First-principles data

* F2 adsorbed on the clean β-Ga2O3(010) surface, coverage 0.73 per nm², reacted: split into 2 × F (on Ga), 1 F-F bond opened: r2SCAN+rVV10 (remark: the program warned about an electronic state; the gap nearly closes, so it's sensitive to the cell and method; the surface is metastable, as it has a lower form) shortest bond from adsorbate F to surface Ga 1.93 Å
* WF6 on the bare GaN(10-10) surface, molecular adsorption, coverage 1.01 nm⁻²: r2SCAN+rVV10 (remark: partly dissociated, with a bond stretched by over 18%) shortest bond from adsorbate F to surface Ga 1.92 Å, shortest bond from adsorbate W to surface N 1.93 Å, largest change in W-F bond length on adsorption 0.333 Å